r²SCAN with spin–orbit coupling gives MoN3Y (space group P21/m, #11) a spin-splitting energy ΔE (VB) of 0.00 meV, a linear spin-splitting coefficient for holes of 0.00 eV Å, a conduction-band spin splitting of 0.00 meV and a spin-splitting strength α in the conduction band of 0.00 eV Å.